Within r2SCAN+D4, hexagonal CrH (P63/mmc) is found to have a polycrystalline Poisson's ratio ν of 0.102.